First-principles data

[EAM (force field)] AlCu2 (Cmcm): cell volume per atom = 12.9 Å³ per atom
[PET-OMAD-S (machine-learned potential)] V2WMo2 (R-3m), (10-11) surface, 3.6 Å film: surface formation energy = 3.15 J/m²
[rev-vdW-DF2+U] GaZn2Y3 (P4/mmm), neutral O interstitial, supercell size: 24 atoms: average DOS within approximately ±0.4 eV of the Fermi level = 0.726 states/eV per atom
[DFT-r2SCAN] (11-20) IrBa surface (R-3m), 8.7-Å-thick slab: calculated E_gap = 0.00 eV